Computed values

transition-state theory on r2SCAN+rVV10 gives the reaction Si-CH3 + CH3OH → Si-OCH3 + CH4 of one molecule with one Si-CH3 bond in low-k organosilicate glass (SiCOH) with a 2:3 CH3:Si ratio (Si27C18O45H54 supercell) (attack at the Si of one SiO3C1 unit, 1.83 Å bond picked for low saddle-point energy, leaving C attached to 3 H and 1 Si at 111°, 111° and 111° to this bond) (remark: not checked against measurements; the glass is a bond-switching model; no tunnelling or back reaction) a log10(A/s⁻¹) at 25 °C (ZPE term included in A) of 13.4, a log10 of the rate constant in s⁻¹ from the pre-reaction complex at 400 °C of -2.8, a log10 per-bond rate (s⁻¹, equilibrated with 1 bar of gas, 400 °C) of -7.2, a log10(A/s⁻¹) at 400 °C (ZPE term included in A) of 12.3, a log10 of the rate constant in s⁻¹ from the pre-reaction complex at 900 °C of 3.3 and a log10 per-bond rate (s⁻¹, equilibrated with 1 bar of gas, 900 °C) of -2.4.
transition-state theory on r2SCAN+rVV10 predicts that the reaction Si-N + H2S → Si-SH + H-N of one molecule with one Si-N bond in Si36N22C28H54 model of a-SiCN:H at 39 at% H (at one reaction site screened for a low transition-state energy, with a 1.77 Å bond, first shell of attacked Si: 2 N and 2 C, of leaving N: 1 H and 2 Si at 116° and 118° from that bond) (remark: not checked against measurements; the glass is a bond-switching model; the highest of 2 saddles; the attacked bond doesn't fully break; a higher saddle may lie on the way; no tunnelling or back reaction) has a log10(A/s⁻¹) at 900 °C (ZPE term included in A) of 11.4.